Computed values

We ran DD-RSH-CAM on Fe on As's site in alpha-As2Te3 (space group C2/m) (on the 4i site with 6 Te neighbours at a mean 2.88 Å) (remark: this charge state isn't settled) and found that its nearest-neighbor Fe-Te distance (charge state 0) is 2.75 Å, its Fe off-site displacement, q = 0 is 0.11 Å, its nearest-neighbor Fe-Te distance (charge state -1) is 2.81 Å and its Fe off-site displacement, q = -1 is 0.10 Å.